First-principles data

crystal & space group & case & functional & result \\
\hline
Ta3Nb8 & C2/m & (001) surface, 6.2 Å film & DFT-r2SCAN & average distance from each atom to its closest neighbor 2.707 Å; slab thickness d between the centres of the outermost atoms 5.079 Å; minimum interatomic distance 2.552 Å \\
K3NbSe2Te2 & Fmm2 & (110) surface, 16.2 Å film & DFT-HSE06 & average distance from each atom to its closest neighbor 2.794 Å; slab thickness d between the centres of the outermost atoms 15.24 Å; minimum interatomic distance 2.352 Å \\
AsCoNi & Pnma & (010) slab, 3.5 Å film & DFT-r2SCAN & average distance from each atom to its closest neighbor 2.337 Å; slab thickness d between the centres of the outermost atoms 2.356 Å; minimum interatomic distance 2.328 Å \\
AuCZr2 & Cmcm & (001) slab, 7.0 Å film & DFT-r2SCAN & average distance from each atom to its closest neighbor 2.402 Å; slab thickness d between the centres of the outermost atoms 4.771 Å; minimum interatomic distance 2.259 Å \\
BaGeNi2 & R-3m & (11-20) slab, 4.1 Å film & DFT-r2SCAN & average distance from each atom to its closest neighbor 2.488 Å; slab thickness d between the centres of the outermost atoms 2.587 Å; minimum interatomic distance 2.292 Å \\
alpha-ClNZr & - & 2D sheet, 1 layer & r²SCAN+D3(BJ) & average distance from each atom to its closest neighbor 2.298 Å; thickness d from the bottommost to the topmost atom 5.655 Å; lattice constant a 3.533 Å; b 4.115 Å \\
Pd2Cu3Ga8 & Cmmm & (010) surface, 6.1 Å film & DFT-r2SCAN & average distance from each atom to its closest neighbor 2.498 Å; slab thickness d between the centres of the outermost atoms 5.421 Å; minimum interatomic distance 2.444 Å \\
Co8N & Fm-3m & (111) slab, 8.2 Å film & DFT-PBEsol & average distance from each atom to its closest neighbor 1.969 Å; slab thickness d between the centres of the outermost atoms 6.114 Å; minimum interatomic distance 1.817 Å \\
PoSr & Fm-3m & (110) slab, 11.9 Å film & DFT-HSE06 & average distance from each atom to its closest neighbor 3.355 Å; slab thickness d between the centres of the outermost atoms 9.838 Å; minimum interatomic distance 3.282 Å \\
Mo2NbV6 & - & film, in (001) orientation,, about 9 Å thick (on the ordered crystal's own axes), with Ta for the outermost V & DFT-PBEsol & average distance from each atom to its closest neighbor 2.582 Å; thickness d from the bottommost to the topmost atom 7.745 Å; distance from a substituted site to the nearest host atom in the film 2.583 Å \\
F2O4Pb2S & C2/c & (001) slab, 8.2 Å film & DFT-HSE06 & average distance from each atom to its closest neighbor 1.870 Å; slab thickness d between the centres of the outermost atoms 6.455 Å; minimum interatomic distance 1.470 Å \\
NbO4Ti & I41md & (110) slab, 7.1 Å film & DFT-r2SCAN & average distance from each atom to its closest neighbor 1.896 Å; slab thickness d between the centres of the outermost atoms 6.678 Å; minimum interatomic distance 1.818 Å \\